zincblende gallium(III) arsenide, Si-Zn pair (Si_As–Zn_Ga), charge -1, spin 1/2, about C3v symmetry, nucleus: As with 4 Ga at 2.45 to 2.46 Å, 8.05 Å from the atom with the most spin, mean of 3 alike by HSE => ⁷⁵As nuclear quadrupole coupling constant -3.05 MHz, asymmetry parameter η 0.25, spin density integrated over the atom's Voronoi cell 0.012 electrons, p-orbital spin population in the atom's PAW sphere 0.007 electrons